Computed values

crystal & system & functional & remark & ¹¹⁵In NQCC (C_Q) [MHz] \\
\hline
amorphous InGaZnO$_{4}$ quenched at 270 K/ps & In atom (bonded to 6 O; 4.00 Å from the defect) at interstitial H (charge -1; as a hydroxyl; nearest metals Ga at 2.4 Å, In at 2.5 Å, Zn at 2.6 Å, In at 2.7 Å and Zn at 2.7 Å) & HSE06 on r2SCAN geometries & such values missed their lab check, which had only other elements; a learned potential made the glass; it may ionize in a larger cell; metals trap two of the electrons, and in HSE06 such forms are almost never as stable as charge +1; includes a lasting rearrangement of the glass & 132 \\